When the reaction HfI4 → HfI3* + I* at a full inhibitor layer of butylphosphonic acid (bound by BuPO3H2 → PC4H10O3* + ½ H2; 5.4 per nm²) on bare W(110) (1.48 nm² cell, gas at 10 Pa) is calculated with transition-state theory on r2SCAN+rVV10 (remark: not checked against measurements; from a constrained structure, not a true saddle; with estimated vibrations), the log10 of the attempt frequency for reaction from the adsorbed state in s⁻¹ at 250 °C is 12.1 and the log10 of the first-order rate constant for reaction of the adsorbed species, in s⁻¹, at 250 °C is -65.0.